Simulation summary

O6 Rh1 Sc1 Sr3 in R-3c, La on the Sr site, on 1 of 12 sublattice sites | DFT-HSE06 | calculated widest gap near the Fermi level: 2.686 eV | calculated gap between filled and empty levels: 0.064 eV | net spin moment of the cell: 1 μB | largest spin moment on one atom: 0.374 μB
Pb5CdSe3Te3 in P1, neutral Te-on-Pb antisite (next to 5 Se and 1 Te), 24-atom cell | DFT-HSE06 | calculated widest gap near the Fermi level: 0.932 eV | calculated gap between filled and empty levels: 0.932 eV
ordered Zr0.625Ti0.375N in P4/mmm | SevenNet-0 (machine-learned potential) | shear modulus (Hill average): 110.2 GPa | Young's modulus (Hill average): 292.4 GPa | elastic constant C11: 437.4 GPa | elastic constant C12: 275.7 GPa | elastic constant C13: 164.5 GPa | elastic constant C33: 464.9 GPa
ordered Ga0.8Al0.2As0.2Sb0.8 in Cm, neutral Sb on the Ga site (site 2 of 4), supercell size: 30 atoms | evGW@r²SCAN | calculated widest gap near the Fermi level: 0.483 eV
(100) Li1 O2 Rb1 Zn1 surface in I-4m2, 5.2 Å thick film | HISS | calculated band gap: 2.88 eV
Ag1 Au2 In6 Ni3 Pd3 in R3 | DFT-r2SCAN | density: 10.37 g/cm³ | mean distance to the nearest neighbour: 2.646 Å | lattice constant a: 7.562 Å | lattice constant c: 16.36 Å | mean distance from Au to its 11 nearest neighbours: 2.869 Å | mean distance from Ag to its 11 nearest neighbours: 2.871 Å
YPd3Au4 in Immm, (100) surface, 9.9 Å film | DFT-HSE06 | calculated band gap: 0.00 eV
Ag5 Au4 In1, slab model of the (100) surface, approximately 7 Å thick, indexed in the ordered unit cell, with Li on the outermost Ag sites | DFT-HSE06 | work function: 3.53 eV